Simulation summary

Formula, Space group, Case, Theory, Mean outward shift of the defect site's first shell of neighbours [Å], Largest shift of a host atom [Å]
Pd3Al, P4/mbm, "neutral Pd vacancy (13-fold site), 32-atom cell", r²SCAN, -0.046, 0.122
Sn5Ge3Si4, P1, "neutral Ge vacancy (next to 2 Si and 2 Sn), 24-atom cell", r²SCAN, -0.510, 2.093
monoclinic La3NPBi, "P21/m, #11", "neutral V(La) center (5-fold site), 24 atoms per supercell", r²SCAN, 0.037, 0.222
Ag3BrI2, Cm, "neutral Br vacancy, 30-atom cell", r²SCAN, -0.978, 1.223